V–La pair (neutral atoms, isolated), lowest-energy electronic solution found, vs. two non-interacting atoms | scalar-relativistic MP2 (remark: not checked against measurements) | interaction energy (2.2 Å apart) -0.724 eV
an isolated pair of neutral Sb and Pb atoms, lowest electronic state found, relative to the separate atoms | scalar-relativistic CCSD(T) (remark: not checked against measurements; lacks spin-orbit coupling, which matters here) | interaction energy (2 Å apart) 3.109 eV | interaction energy (2.2 Å apart) -0.185 eV | interaction energy (2.4 Å apart) -1.534 eV
Ta–Ir pair (neutral atoms, isolated), lowest-energy electronic solution found, vs. two non-interacting atoms | scalar-relativistic LDA (remark: not checked against measurements; lacks spin-orbit coupling, which matters here) | interaction energy (1.8 Å apart) -5.584 eV | interaction energy (2 Å apart) -8.193 eV
Mg–Mn pair (neutral atoms, isolated), lowest-energy electronic solution found, vs. two non-interacting atoms | scalar-relativistic r2SCAN (remark: not checked against measurements) | interaction energy (1.6 Å apart) 6.303 eV | interaction energy (1.8 Å apart) 3.517 eV | interaction energy (2 Å apart) 1.764 eV | interaction energy (2.2 Å apart) 0.833 eV | interaction energy (2.4 Å apart) 0.396 eV | interaction energy (2.6 Å apart) 0.210 eV
Mn–Tl pair (neutral atoms, isolated), lowest-energy electronic solution found, vs. two non-interacting atoms | scalar-relativistic PBE0 (remark: not checked against measurements) | interaction energy (0.7 Å apart) 777.2 eV | interaction energy (0.8 Å apart) 457.0 eV | interaction energy (0.9 Å apart) 282.6 eV
Co–Zn pair (neutral atoms, isolated), lowest-energy electronic solution found, vs. two non-interacting atoms | scalar-relativistic Hartree-Fock (remark: not checked against measurements) | interaction energy (0.6 Å apart) 664.3 eV | interaction energy (0.7 Å apart) 391.5 eV | interaction energy (0.8 Å apart) 241.6 eV | interaction energy (0.9 Å apart) 149.8 eV | interaction energy (1 Å apart) 94.85 eV | interaction energy (1.1 Å apart) 61.28 eV
Be–Hf pair (neutral atoms, isolated), lowest-energy electronic solution found, vs. two non-interacting atoms | scalar-relativistic r2SCAN (remark: not checked against measurements; lacks spin-orbit coupling, which matters here) | interaction energy (0.7 Å apart) 155.5 eV | interaction energy (0.8 Å apart) 95.30 eV | interaction energy (0.9 Å apart) 58.75 eV | interaction energy (1 Å apart) 36.41 eV | interaction energy (1.1 Å apart) 22.84 eV | interaction energy (1.2 Å apart) 14.63 eV
He–Al pair (neutral atoms, isolated), lowest-energy electronic solution found, vs. two non-interacting atoms | scalar-relativistic r2SCAN (remark: not checked against measurements) | interaction energy (0.25 Å apart) 429.8 eV | interaction energy (0.3 Å apart) 301.8 eV | interaction energy (0.35 Å apart) 224.5 eV | interaction energy (0.4 Å apart) 173.7 eV | interaction energy (0.45 Å apart) 136.6 eV | interaction energy (0.5 Å apart) 107.5 eV
Ne–Mn pair (neutral atoms, isolated), lowest-energy electronic solution found, vs. two non-interacting atoms | scalar-relativistic LDA (remark: not checked against measurements) | interaction energy (0.125 Å apart) 12083.4 eV | interaction energy (0.15 Å apart) 8740.7 eV | interaction energy (0.2 Å apart) 4971.0 eV | interaction energy (0.25 Å apart) 3097.2 eV | interaction energy (0.3 Å apart) 2079.7 eV | interaction energy (0.35 Å apart) 1462.1 eV
an isolated pair of neutral Mg and Bi atoms, lowest electronic state found, relative to the separate atoms | scalar-relativistic CCSD(T) (remark: not checked against measurements) | interaction energy (0.35 Å apart) 4108.3 eV | interaction energy (0.4 Å apart) 2882.6 eV | interaction energy (0.45 Å apart) 2067.3 eV | interaction energy (0.5 Å apart) 1509.3 eV | interaction energy (0.6 Å apart) 852.2 eV | interaction energy (0.7 Å apart) 516.2 eV
Rh–Tl pair (neutral atoms, isolated), lowest-energy electronic solution found, vs. two non-interacting atoms | scalar-relativistic Hartree-Fock (remark: not checked against measurements) | interaction energy (0.9 Å apart) 473.3 eV | interaction energy (1 Å apart) 301.3 eV
Nb–Bi pair (neutral atoms, isolated), lowest-energy electronic solution found, vs. two non-interacting atoms | scalar-relativistic LDA (remark: not checked against measurements) | interaction energy (0.4 Å apart) 7769.9 eV | interaction energy (0.45 Å apart) 5436.4 eV | interaction energy (0.5 Å apart) 3903.9 eV | interaction energy (0.6 Å apart) 2162.3 eV | interaction energy (0.7 Å apart) 1265.8 eV | interaction energy (0.8 Å apart) 756.0 eV
P–Os pair (neutral atoms, isolated), lowest-energy electronic solution found, vs. two non-interacting atoms | scalar-relativistic MP2 (remark: not checked against measurements) | interaction energy (0.25 Å apart) 10557.0 eV | interaction energy (0.6 Å apart) 879.6 eV | interaction energy (0.7 Å apart) 518.9 eV | interaction energy (0.8 Å apart) 317.2 eV
an isolated pair of neutral Kr and Hg atoms, lowest electronic state found, relative to the separate atoms | scalar-relativistic LDA (remark: not checked against measurements) | interaction energy (0.35 Å apart) 9809.4 eV | interaction energy (0.4 Å apart) 6770.9 eV | interaction energy (0.45 Å apart) 4770.8 eV | interaction energy (0.5 Å apart) 3393.2 eV | interaction energy (0.6 Å apart) 1822.3 eV | interaction energy (0.7 Å apart) 1061.1 eV
Mg–Cu pair (neutral atoms, isolated), lowest-energy electronic solution found, vs. two non-interacting atoms | scalar-relativistic LDA (remark: not checked against measurements) | interaction energy (0.15 Å apart) 11608.4 eV | interaction energy (0.2 Å apart) 6650.7 eV | interaction energy (0.25 Å apart) 4243.1 eV | interaction energy (0.3 Å apart) 2776.2 eV | interaction energy (0.35 Å apart) 1869.6 eV | interaction energy (0.4 Å apart) 1301.7 eV
Ne–Fe pair (neutral atoms, isolated), lowest-energy electronic solution found, vs. two non-interacting atoms | scalar-relativistic r2SCAN (remark: not checked against measurements) | interaction energy (2.8 Å apart) 0.044 eV
Li–Nb pair (neutral atoms, isolated), lowest-energy electronic solution found, vs. two non-interacting atoms | scalar-relativistic Hartree-Fock (remark: not checked against measurements) | interaction energy (0.8 Å apart) 70.91 eV | interaction energy (0.9 Å apart) 46.59 eV | interaction energy (1 Å apart) 30.89 eV | interaction energy (1.1 Å apart) 20.81 eV | interaction energy (1.2 Å apart) 14.46 eV | interaction energy (1.3 Å apart) 10.14 eV
Mg–Ba pair (neutral atoms, isolated), lowest-energy electronic solution found, vs. two non-interacting atoms | scalar-relativistic LDA (remark: not checked against measurements) | interaction energy (0.2 Å apart) 11511.5 eV | interaction energy (0.25 Å apart) 7104.2 eV | interaction energy (0.3 Å apart) 4726.3 eV | interaction energy (0.35 Å apart) 3259.5 eV | interaction energy (0.4 Å apart) 2291.7 eV | interaction energy (0.45 Å apart) 1656.6 eV
Nb–I pair (neutral atoms, isolated), lowest-energy electronic solution found, vs. two non-interacting atoms | scalar-relativistic LDA (remark: not checked against measurements) | interaction energy (2.4 Å apart) -3.818 eV
Cd–Ta pair (neutral atoms, isolated), lowest-energy electronic solution found, vs. two non-interacting atoms | scalar-relativistic Hartree-Fock (remark: not checked against measurements; lacks spin-orbit coupling, which matters here) | interaction energy (1.1 Å apart) 166.3 eV | interaction energy (1.2 Å apart) 109.0 eV | interaction energy (1.3 Å apart) 72.72 eV | interaction energy (1.4 Å apart) 49.31 eV | interaction energy (1.5 Å apart) 33.91 eV | interaction energy (1.6 Å apart) 23.60 eV
Au–Tl pair (neutral atoms, isolated), lowest-energy electronic solution found, vs. two non-interacting atoms | scalar-relativistic CCSD(T) (remark: not checked against measurements) | interaction energy (0.45 Å apart) 8306.9 eV | interaction energy (0.9 Å apart) 623.6 eV | interaction energy (1 Å apart) 394.0 eV | interaction energy (1.1 Å apart) 254.3 eV
Mn–Se pair (neutral atoms, isolated), lowest-energy electronic solution found, vs. two non-interacting atoms | scalar-relativistic PBE0 (remark: not checked against measurements) | interaction energy (1.2 Å apart) 42.57 eV | interaction energy (1.3 Å apart) 26.52 eV | interaction energy (1.4 Å apart) 16.03 eV | interaction energy (1.5 Å apart) 9.052 eV | interaction energy (1.6 Å apart) 4.413 eV | interaction energy (1.8 Å apart) -0.573 eV
B–Mg pair (neutral atoms, isolated), lowest-energy electronic solution found, vs. two non-interacting atoms | scalar-relativistic r2SCAN (remark: not checked against measurements) | interaction energy (0.7 Å apart) 69.54 eV | interaction energy (0.8 Å apart) 45.48 eV | interaction energy (0.9 Å apart) 31.41 eV | interaction energy (1 Å apart) 22.51 eV | interaction energy (1.1 Å apart) 16.35 eV | interaction energy (1.2 Å apart) 11.75 eV
He–Ni pair (neutral atoms, isolated), lowest-energy electronic solution found, vs. two non-interacting atoms | scalar-relativistic MP2 (remark: not checked against measurements) | interaction energy (0.25 Å apart) 762.5 eV | interaction energy (0.3 Å apart) 490.3 eV | interaction energy (0.35 Å apart) 327.0 eV | interaction energy (0.4 Å apart) 225.6 eV | interaction energy (0.45 Å apart) 160.4 eV | interaction energy (0.5 Å apart) 117.1 eV
Ru–W pair (neutral atoms, isolated), lowest-energy electronic solution found, vs. two non-interacting atoms | scalar-relativistic CCSD(T) (remark: not checked against measurements; lacks spin-orbit coupling, which matters here) | interaction energy (1.2 Å apart) 75.89 eV | interaction energy (1.3 Å apart) 42.86 eV | interaction energy (1.4 Å apart) 22.64 eV | interaction energy (1.5 Å apart) 10.43 eV | interaction energy (1.6 Å apart) 3.206 eV | interaction energy (1.8 Å apart) -2.818 eV
an isolated pair of neutral Pd and Tl atoms, lowest electronic state found, relative to the separate atoms | scalar-relativistic LDA (remark: not checked against measurements) | interaction energy (0.9 Å apart) 479.6 eV | interaction energy (1 Å apart) 304.2 eV
an isolated pair of neutral S and V atoms, lowest electronic state found, relative to the separate atoms | scalar-relativistic CCSD(T) (remark: not checked against measurements) | interaction energy (0.2 Å apart) 7154.7 eV | interaction energy (0.25 Å apart) 4596.4 eV | interaction energy (0.3 Å apart) 3044.7 eV | interaction energy (0.35 Å apart) 2069.5 eV | interaction energy (0.4 Å apart) 1459.2 eV | interaction energy (0.45 Å apart) 1064.1 eV
B–F pair (neutral atoms, isolated), lowest-energy electronic solution found, vs. two non-interacting atoms | scalar-relativistic MP2 (remark: not checked against measurements) | interaction energy (0.05 Å apart) 9367.1 eV | interaction energy (0.07 Å apart) 6008.5 eV | interaction energy (0.1 Å apart) 3615.5 eV | interaction energy (0.125 Å apart) 2553.7 eV | interaction energy (0.15 Å apart) 1877.8 eV | interaction energy (0.2 Å apart) 1101.8 eV
Cl–Ge pair (neutral atoms, isolated), lowest-energy electronic solution found, vs. two non-interacting atoms | scalar-relativistic Hartree-Fock (remark: not checked against measurements) | interaction energy (0.2 Å apart) 10207.3 eV | interaction energy (0.25 Å apart) 6299.6 eV | interaction energy (0.3 Å apart) 4064.5 eV | interaction energy (0.35 Å apart) 2755.6 eV | interaction energy (0.4 Å apart) 1955.2 eV | interaction energy (0.45 Å apart) 1440.4 eV
Be–Mg pair (neutral atoms, isolated), lowest-energy electronic solution found, vs. two non-interacting atoms | scalar-relativistic MP2 (remark: not checked against measurements) | interaction energy (2.2 Å apart) 0.996 eV
Au–Pb pair (neutral atoms, isolated), lowest-energy electronic solution found, vs. two non-interacting atoms | scalar-relativistic Hartree-Fock (remark: not checked against measurements; lacks spin-orbit coupling, which matters here) | interaction energy (1.2 Å apart) 173.1 eV | interaction energy (1.3 Å apart) 114.0 eV | interaction energy (1.4 Å apart) 74.38 eV | interaction energy (1.5 Å apart) 48.49 eV | interaction energy (1.6 Å apart) 31.50 eV | interaction energy (1.8 Å apart) 12.77 eV
Cd–Bi pair (neutral atoms, isolated), lowest-energy electronic solution found, vs. two non-interacting atoms | scalar-relativistic Hartree-Fock (remark: not checked against measurements; lacks spin-orbit coupling, which matters here) | interaction energy (2 Å apart) 6.870 eV | interaction energy (2.2 Å apart) 3.444 eV | interaction energy (2.4 Å apart) 1.627 eV | interaction energy (2.6 Å apart) 0.762 eV | interaction energy (2.8 Å apart) 0.378 eV